Simulation summary

Within r²SCAN, NaCu3F7 in C2/c (at 300 K) is found to have a median heat-carrier MFP of 6.9 nm, a median vg of heat-carrying phonons of 2.2 km s⁻¹ and a τ_median of heat-conducting phonons of 2.7 ps. TmCuSn in P63/mmc was studied in HSE06, where its relaxation-time-normalized electrical conductivity of the undoped crystal at 300 K equals 270 ×10¹⁸ per Ω m s, its relaxation-time-normalized electrical conductivity of the undoped crystal at 600 K equals 270 ×10¹⁸ per Ω m s and its relaxation-time-normalized electrical conductivity of the undoped crystal at 900 K equals 270 ×10¹⁸ per Ω m s.